DFT results

Calculations on an O atom (in ClOS; bonded to S, and to Hf of the surface) of reacted SOCl2 (split into ClOS (on Hf and O) and Cl (on Hf)) on bare, unpassivated (1̄11) surface of the monoclinic polymorph of HfO₂ (θ = 0.76 nm⁻²) with HSE06 ΔSCF on r²SCAN+rVV10 geometries (remark: its lab check passed, but had no case like this; other products may be lower) yield a binding energy Eb of the oxygen 1s level with respect to the vacuum level of the surface without adsorbates (calibrated to one measured line) of 537.90 eV and an oxygen 1s core-electron binding energy shift (ΔCEBE) from the same level in the substrate of 2.41 eV.

With HSE06, we obtain for Si substituting for S in Zn₄SeS₃ (space group P4̄3m) (alloy with an ordered atomic arrangement) a shortest Si–Zn bond length, q = -1 of 2.34 Å, a Si displacement from the ideal lattice site, charge state -1 of 0.02 Å, a shortest Si–Zn bond length, q = -2 of 2.29 Å and a Si displacement from the ideal lattice site, charge state -2 of 0.02 Å.

With RPBE ΔSCF on r²SCAN+rVV10 geometries, we obtain for an N atom (in NH2; bonded to 2 H, and to 2 Ni of the surface; one of 2 alike) of the adsorbed product of the step N2H4 → NH2* + NH2* (N2H4 dissociates at its N-N bond) on bare (111)-oriented nickel surface (θ = 1.20 nm⁻²) (remark: the product may have lower forms) a binding energy of the N 1s photoemission line (zero at the Fermi level, calibrated using one measured line) of 397.88 eV.

Calculations on the etch step F2(g) → F (on a further Ge) + F (on the site's own Ge), with the surface's Ge-Ge and Ge-Ge (the named bond) parted, and Ge-H formed (the first reaction of F2 near the Ge-Ge back bond of (*Ge)3GeH) on (111)-oriented germanium in which every top surface atom carries one H atom (in-plane cell area of 1.25 nm²) with r²SCAN+rVV10 (remark: this method missed its lab check on barriers; another bond may react more easily; no saddle was found) yield an activation energy relative to the start of the reaction path of 0.00 eV.